First-principles data

crystal  case  theory  remark  result
Al in place of one Ta atom 4.0 Å below the Al-terminated Al3Ta(110) surface  -  rev-vdW-DF2  this method missed its lab check on pure metals  substitution energy (Al taken from solid Al, Ta returned to solid Ta) 1.89 eV
ruthenium in place of an tungsten atom in amorphous Ta40W35Si25  site-averaged  r²SCAN  not checked against measurements; a learned potential made the glass; only 2 sites gave a value  substitution energy (against bulk Ru and bulk W) -0.85 eV
Ga_Ta defect 1.2 Å beneath the Si-terminated (10-12) surface of TaSi2  Ga moves off-site on relaxation  BEEF-vdW on rescaled rev-vdW-DF2 geometries  the same calculation in rev-vdW-DF2 missed its lab check on pure metals  substitution energy (Ga taken from gaseous GaH3 minus 3/2 H2, Ta returned to solid Ta) 0.36 eV; segregation energy (from the like site 4.2 Å deep, negative if this site is favored) -2.32 eV
one W atom filling a single Mo vacancy 5.0 Å beneath the Si-terminated (112) facet of tetragonal-phase MoSi2  -  BEEF-vdW on rescaled rev-vdW-DF2 geometries  the same calculation in rev-vdW-DF2 missed its lab check on pure metals  substitution energy (W taken from solid W, Mo returned to solid Mo) 0.47 eV
O substituting for one Si atom at a depth of 5.1 Å in Si-terminated PtSi(011)  off-site relaxation of O, indices for a cell with b < a < c  RPBE on rescaled rev-vdW-DF2 geometries  the same calculation in rev-vdW-DF2 missed its lab check on pure metals  substitution energy (O taken from gaseous H2O minus H2, Si returned to solid Si) 3.12 eV
Si-terminated tetragonal WSi2(112) surface with one Si atom at 2.5 Å depth replaced by S  -  r2SCAN+rVV10 on rescaled rev-vdW-DF2 geometries  the same calculation in rev-vdW-DF2 missed its lab check on pure metals  substitution energy (S taken from gaseous H2S minus H2, Si returned to solid Si) 1.17 eV; segregation energy (from the like site 4.4 Å deep, negative if this site is favored) -0.05 eV
one Br atom in Ru(0001) (substitutional site, top surface layer)  Br moves off-site on relaxation  BEEF-vdW on rescaled rev-vdW-DF2 geometries  the same calculation in rev-vdW-DF2 missed its lab check on pure metals  substitution energy (Br taken from gaseous HBr minus ½ H2, Ru returned to solid Ru) -0.50 eV; segregation energy (from the like site 4.2 Å deep, negative if this site is favored) -4.82 eV
Ga substituting for one Si atom at a depth of 4.5 Å in Si-terminated IrSi(011)  unit cell with b < a < c  BEEF-vdW on rescaled rev-vdW-DF2 geometries  the same calculation in rev-vdW-DF2 missed its lab check on pure metals  substitution energy (Ga taken from gaseous GaH3 minus 3/2 H2, Si returned to solid Si) -0.40 eV
Rh(100) with one Rh atom 1.8 Å below the surface replaced by W  -  rev-vdW-DF2  this method missed its lab check on pure metals  substitution energy (W taken from solid W, Rh returned to solid Rh) -1.39 eV; segregation energy (from the like site 3.7 Å deep, negative if this site is favored) -0.50 eV
one P atom in Mo(100) (substitutional site, top surface layer)  -  rev-vdW-DF2  this method missed its lab check on pure metals; metastable, as the impurity lies lower away from the site  substitution energy (P taken from gaseous PH3 minus 3/2 H2, Mo returned to solid Mo) -2.40 eV; segregation energy (from the like site 4.6 Å deep, negative if this site is favored) -2.51 eV
Al in place of one Si atom 2.8 Å below the Si/Ti-terminated C54-TiSi2(131) surface  axes a < b < c  r2SCAN+rVV10 on rescaled rev-vdW-DF2 geometries  the same calculation in rev-vdW-DF2 missed its lab check on pure metals  substitution energy (Al taken from solid Al, Si returned to solid Si) 0.38 eV; segregation energy (from the like site 4.6 Å deep, negative if this site is favored) -0.01 eV
Cl_Ti defect 4.0 Å beneath the Al-terminated (110) surface of Al3Ti  Cl moves off-site on relaxation  r2SCAN+rVV10 on rescaled rev-vdW-DF2 geometries  the same calculation in rev-vdW-DF2 missed its lab check on pure metals  substitution energy (Cl taken from gaseous HCl minus ½ H2, Ti returned to solid Ti) 3.49 eV
Ga in place of one Co atom in the top plane of the ferromagnetic Co(0001) surface  -  rev-vdW-DF2  this method missed its lab check on pure metals  substitution energy (Ga taken from gaseous GaH3 minus 3/2 H2, Co returned to ferromagnetic solid Co) -2.73 eV; segregation energy (from the like site 4.0 Å deep, negative if this site is favored) -0.88 eV
Ir in place of one Co atom 0.7 Å below the Si-terminated CoSi2(111) surface  -  BEEF-vdW on rescaled rev-vdW-DF2 geometries  the same calculation in rev-vdW-DF2 missed its lab check on pure metals; the thin clean slab is slightly more stable with its upper planes slid  substitution energy (Ir taken from solid Ir, Co returned to ferromagnetic solid Co) -0.26 eV; segregation energy (from the like site 3.8 Å deep, negative if this site is favored) -0.37 eV
aluminum in place of an zirconium atom in amorphous Zr61Ni39  site-averaged  r²SCAN  not checked against measurements; a learned potential made the glass; only 2 sites gave a value  substitution energy (against bulk Al and bulk Zr) -0.62 eV
P in place of one Al atom in the top plane of the Al-terminated γ-TiAl(110) surface  indices of the four-atom cell  rev-vdW-DF2  this method missed its lab check on pure metals  substitution energy (P taken from gaseous PH3 minus 3/2 H2, Al returned to solid Al) -1.52 eV; segregation energy (from the like site 5.5 Å deep, negative if this site is favored) -0.69 eV